Computed values

Compound	Symmetry	Theory	Shear modulus [GPa]	Young's modulus [GPa]
monoclinic Fe1 In2 Li3 O6	C2/m, no. 12	r²SCAN+U	55	141
monoclinic Cu2 Ni1 O5 Si1	C2/m, no. 12	r²SCAN+U	50	132
orthorhombic Mg1 O2 Sr1	Pnma, no. 62	r2SCAN	47	113
orthorhombic Ba1 Te3 Zr1	Pnma, no. 62	r2SCAN	19	48
V8N	P42/mnm	r2SCAN	66	180
orthorhombic Al2 Ca1 S4	Fddd, no. 70	r2SCAN	27	68
CuAlTeS	Cc	r2SCAN	32	84
cubic Co3 Fe5	Im-3m, no. 229	r2SCAN	121	304